First-principles data

Compound, Symmetry, Theory, Remark, Maximum local magnetic moment [μB], Saturation magnetisation μ_0M_s [T], Ferromagnetic stabilization energy relative to the lowest competing magnetic order [meV per magnetic atom]
triclinic Zn₃Ni₃₆VO₄₀, "P1̄, #2", HSE06, the magnetic order is undecided, 2.24, 0.08, -88